Simulation summary

r²SCAN+rVV10 predicts that PdGeS3 (C2/m, no. 12) (evaluated at temperature T = 600 K) has a lattice thermal conductivity of 7.2 W/(m K), an isotopically pure lattice thermal conductivity of 7.4 W/(m K), a lattice thermal conductivity in 100 nm grains of 5.3 W/(m K), a lattice thermal diffusivity of 3.9 mm²/s, an isochoric heat capacity of 1.87 MJ/(m³ K) and a heat capacity weighted anharmonic linewidth percent of frequency of 1.6.

r²SCAN and r²SCAN+rVV10 predicts that Sr2SnSeS3 (Ama2) has a static permittivity of 11.

DFT (r2SCAN) gives Sn3(PO4)F3 (R3) a strongest infrared line of 1045 cm-1, a strongest infrared line's intensity of 2045 km/mol, a total infrared intensity of 7445 km/mol and a highest polar longitudinal frequency of 1087 cm-1.

r²SCAN+rVV10 predicts that PBr7 (Pnma) has an isochoric specific heat at 298 K of 0.317 J/(g K).

r²SCAN+rVV10 and r²SCAN predicts that MgPSeS2 (C2/m, no. 12) has a mean longitudinal polar phonon of 41 meV.

DFT (r2SCAN) gives Ba4IrO6 (R-3c, no. 167) a net moment of 0.0 μB per atom.

DFT (r2SCAN) gives BaBiRuO6 (P312, no. 149) (evaluated at temperature T = 600 K) a median free path (heat carriers) of 9.5 nm, a median speed (heat carriers) of 2.1 km/s and a median lifetime (heat carriers) of 4.8 ps.

HSE06 with spin–orbit coupling gives p-type conduction in Cu2InAlS4 (I-4, no. 82) a Seebeck coefficient at 300 K (doping 1e+18 per cm³) of 654 μV/K, a Seebeck coefficient at 300 K (doping 1e+19 per cm³) of 456 μV/K, a Seebeck coefficient at 300 K (doping 1e+20 per cm³) of 262 μV/K and a Seebeck coefficient at 300 K (doping 1e+21 per cm³) of 95 μV/K.

DFT (r2SCAN) gives Zr3Pd4Bi2Sb2 (I-42m, no. 121) (remark: signs depend on the cell's orientation) a piezoelectric stress coefficient (e14) of 0.04 C/m² and a piezoelectric stress coefficient (e36) of 0.01 C/m².

r²SCAN+U predicts that MnScO3 (P6_3cm, no. 185) (remark: without LO-TO splitting) has a top optical phonon of 756 cm⁻¹.

r²SCAN+rVV10 predicts that LuSBr (Pmmn, no. 59) has a nearest neighbours (Lu–S) of 2.65 Å and a nearest neighbours (Lu–Br) of 2.75 Å.

DFT (r2SCAN) predicts that Sc2Ti2O7 (C2/m, no. 12) has a strongest infrared line of 660 cm-1, a strongest infrared line's intensity of 2510 km/mol, a total infrared intensity of 16157 km/mol and a highest polar longitudinal frequency of 998 cm-1.

r²SCAN+rVV10 gives K2ThSeS2 (C2/m, no. 12) a rms displacement at 298 K (K, a) of 0.155 Å, a rms displacement at 298 K (K, b) of 0.139 Å, a rms displacement at 298 K (K, c) of 0.147 Å, a rms displacement at 298 K (Th, a) of 0.086 Å, a rms displacement at 298 K (Th, b) of 0.087 Å and a rms displacement at 298 K (Th, c) of 0.100 Å.

HSE06 with spin–orbit coupling predicts that BaPd2P4 (I4/mmm, no. 139) has a undoped Seebeck coefficient (a, 300 K) of 28 μV/K, a undoped Seebeck coefficient (a, 600 K) of 44 μV/K, a undoped Seebeck coefficient (a, 900 K) of 43 μV/K, a undoped Seebeck coefficient (c, 300 K) of 13 μV/K, a undoped Seebeck coefficient (c, 600 K) of 19 μV/K and a undoped Seebeck coefficient (c, 900 K) of 18 μV/K.

DFT (r2SCAN) predicts that MgRuO4 (P2/c, no. 13) has a rms displacement along one axis at 0 K (Mg) of 0.051 Å, a rms displacement along one axis at 0 K (Ru) of 0.031 Å and a rms displacement along one axis at 0 K (O) of 0.055 Å.

r²SCAN+U and HSE06 gives monoclinic iron phosphate (P2_1/c, no. 14) a highest polar longitudinal frequency of 1241 cm-1.

HSE06 with spin–orbit coupling gives negative charge carriers (e⁻) in Sc2(SO4)3 (scandium sulfate) (R-3c, no. 167) (remark: The electrons are so heavy that they may hop rather than move in bands, which the calculation assumes) a Seebeck coefficient at 600 K (doping 1e+18 per cm³) of -821 μV/K, a Seebeck coefficient at 600 K (doping 1e+19 per cm³) of -623 μV/K, a Seebeck coefficient at 600 K (doping 1e+20 per cm³) of -425 μV/K and a Seebeck coefficient at 600 K (doping 1e+21 per cm³) of -232 μV/K.

DFT (r2SCAN) predicts that LiDyO2 (Pnma, no. 62) (evaluated at temperature T = 300 K) has a cubic forces at classical thermal displacements percent of harmonic of 17, a four phonon percent of heat carrying phonons scattering of 9 and a tunnelling percent of conductivity of 7.

DFT (r2SCAN) predicts that KAl(CO3)(OH)2 (potassium aluminum carbonate hydroxide) (Cmcm, no. 63) has a rms displacement along one axis at 0 K (K) of 0.063 Å, a rms displacement along one axis at 0 K (Al) of 0.048 Å, a rms displacement along one axis at 0 K (H) of 0.128 Å, a rms displacement along one axis at 0 K (C) of 0.054 Å and a rms displacement along one axis at 0 K (O) of 0.062 Å.

DFT (r2SCAN) gives Sc6Pd7Al16 (Fm-3m, no. 225) a zero point swelling of 0.57 % of volume, a volume at 300 K of 16.68 Å³/atom, a density at 300 K of 4.97 g/cm³, a static bulk modulus of 122 GPa, a bulk modulus at 0 K of 120 GPa and a bulk modulus at 300 K of 117 GPa.

r²SCAN with spin–orbit coupling predicts that negative charge carriers (e⁻) in ZnSn2F6 (P2_1/c, no. 14) has a Seebeck coefficient at 900 K (doping 1e+18 per cm³) of -732 μV/K, a Seebeck coefficient at 900 K (doping 1e+19 per cm³) of -534 μV/K, a Seebeck coefficient at 900 K (doping 1e+20 per cm³) of -337 μV/K and a Seebeck coefficient at 900 K (doping 1e+21 per cm³) of -149 μV/K.

HSE06 with spin–orbit coupling predicts that AgAuIn2O4 (P-6m2, no. 187) has a undoped conductivity over relaxation time (a, 600 K) of 0.045 ×10¹⁸ per Ω m s, a undoped conductivity over relaxation time (a, 900 K) of 0.48 ×10¹⁸ per Ω m s, a undoped conductivity over relaxation time (c, 600 K) of 0.031 ×10¹⁸ per Ω m s and a undoped conductivity over relaxation time (c, 900 K) of 0.32 ×10¹⁸ per Ω m s.

r²SCAN with spin–orbit coupling gives p-type conduction in LaRhO3 (lanthanum rhodate) (Pnma, no. 62) (remark: The undoped crystal's own electrons and holes change the coefficient by 10 μV/K or more up to 10¹⁸ per cm³ at 600 K and up to 10¹⁹ at 900 K, and the second set's often at heavier doping and lower temperature too. Those values, of which some even have their sign reversed, hang on the gap, and on giving electrons and holes the same relaxation time. r2SCAN usually makes a gap too narrow. HSE06 gives these bands a gap of 2.12 eV) a Seebeck coefficient at 300 K (doping 1e+18 per cm³) of 609 μV/K, a Seebeck coefficient at 300 K (doping 1e+19 per cm³) of 412 μV/K, a Seebeck coefficient at 300 K (doping 1e+20 per cm³) of 224 μV/K and a Seebeck coefficient at 300 K (doping 1e+21 per cm³) of 90 μV/K.

DFT (r2SCAN) gives Ag2SiF6 (silver hexafluorosilicate) (C2/m, no. 12) a vibrational free energy (50 K) of 56 meV/atom, a vibrational free energy (100 K) of 51 meV/atom, a vibrational free energy (200 K) of 34 meV/atom, a vibrational free energy (298 K) of 9 meV/atom, a vibrational free energy (600 K) of -106 meV/atom and a vibrational free energy (1000 K) of -315 meV/atom.

DFT (r2SCAN) predicts that Sr2Pd4Ga3Al (P-4m2, no. 115) has a resistivity rise at 300 K of 0.35 % per K, a resistivity at 77 K of 6.1 μΩ cm, a resistivity of 8nm wire along best of three axes at 300 K of 38 μΩ cm, a current weighted mean free path at 300 K of 5.2 nm, a Drude lifetime at 300 K of 6.9 fs and an electronic thermal conductivity by Wiedemann Franz at 300 K of 25 W/(m K).

r²SCAN+rVV10 predicts that IrS4 (P2_1/c, no. 14) (evaluated at temperature T = 300 K) has a median speed (heat carriers along the worst direction) of 1.3 km/s and a median lifetime (heat carriers along the worst direction) of 85 ps.

r²SCAN with spin–orbit coupling predicts that negative charge carriers (e⁻) in hexagonal diplatinum silicide (remark: The undoped crystal's own electrons and holes change the coefficient by 10 μV/K or more up to 10²¹ per cm³ at 300 K, up to 10²¹ at 600 K and up to 10²¹ at 900 K, and the second set's often at heavier doping and lower temperature too. Those values, of which some even have their sign reversed, hang on the overlap, and on giving electrons and holes the same relaxation time. HSE06 gives these bands no gap) has a Seebeck coefficient at 900 K (doping 1e+18 per cm³) of 19 μV/K, a Seebeck coefficient at 900 K (doping 1e+19 per cm³) of 19 μV/K, a Seebeck coefficient at 900 K (doping 1e+20 per cm³) of 19 μV/K and a Seebeck coefficient at 900 K (doping 1e+21 per cm³) of 18 μV/K.

DFT (r2SCAN) gives Ca3Al3N5 (P-1) (at 600 K) a cubic forces at classical thermal displacements percent of harmonic of 19, a four phonon percent of heat carrying phonons scattering of 16 and a tunnelling percent of conductivity of 29.

DFT (r2SCAN) gives CuCrHfS4 (Cm, no. 8) a rms displacement along one axis at 298 K (Cu) of 0.121 Å, a rms displacement along one axis at 298 K (Cr) of 0.079 Å, a rms displacement along one axis at 298 K (Hf) of 0.090 Å and a rms displacement along one axis at 298 K (S) of 0.085 Å.

DFT (r2SCAN) gives B-tantalum pentoxide a mean on site force constant (Ta) of 519 N/m and a mean on site force constant (O) of 246 N/m.

r²SCAN+U and HSE06 predicts that szomolnokite (FeSO4·H2O) (C2/c) has a highest polar longitudinal frequency of 3490 cm-1.

DFT (r2SCAN) predicts that Ni2NbAl (Fm-3m, no. 225) has a mean phonon frequency (Ni) of 118 cm-1, a mean phonon frequency (Nb) of 179 cm-1 and a mean phonon frequency (Al) of 291 cm-1.